Simulation summary

Q: What does r2SCAN give for Y2Mn2O3Se2 (No. 139)?
A: The energy of formation is -2.49 eV/atom.

Q: What does r2SCAN give for BaLaMgO2(BO3) (P4bm)?
A: The energy of formation is -3.18 eV/atom.

In experiments on MnSe (α, Fm-3m), the formation enthalpy is -171.5 kJ/mol (298.15 K).
Q: What does HSE06 give for β-manganese selenide?
A: The energy of formation is -1.07 eV/atom.

Q: What does r2SCAN give for Mg2NiCo2Se5 (No. 115)?
A: The energy of formation is -0.68 eV/atom.

Q: What does r2SCAN give for Y2Mn2GeSi (No. 99)?
A: The energy of formation is -0.69 eV/atom.

Measurements on FeF3 (R-3c) find a formation enthalpy of -1042 kJ/mol (298 K).
Task: estimate the r2SCAN+U result for FeF3 (P-31c).
Answer: energy of formation -2.63 eV/atom

Q: What does r2SCAN+U+rVV10 give for Cs2MnCl5 (P4/mmm)?
A: The energy of formation is -1.86 eV/atom.

Q: What does r2SCAN give for CsFe2AsSe (No. 107)?
A: The energy of formation is -0.56 eV/atom.